1. zirconium tantalum vanadium selenide ZrTaV₂Se₆ (space group P2₁/m, monoclinic): r2SCAN+rVV10 formation energy -1.14 eV atom⁻¹
2. CuMgO2 (space group C2): r²SCAN formation energy -1.82 eV atom⁻¹
3. Ag3RhHfO5 (space group Cmc21): r²SCAN formation energy -1.41 eV atom⁻¹
4. GeTa₂O₇ (space group P2₁/c, monoclinic): r2SCAN+rVV10 formation energy -2.67 eV atom⁻¹
5. bismuth copper oxide Bi₂Cu₂O₅ (space group C2/c, monoclinic): r2SCAN+rVV10 formation energy -1.08 eV atom⁻¹
6. yttrium molybdenum oxide Y₂MoO₅ (space group P4/m, tetragonal): r²SCAN formation energy -3.24 eV atom⁻¹
7. vanadium rhenium oxide V₅Re₅O₂₄ (space group C2, monoclinic): HSE06 formation energy -1.94 eV atom⁻¹
8. Y2WN4 (space group Pc): r²SCAN formation energy -1.37 eV atom⁻¹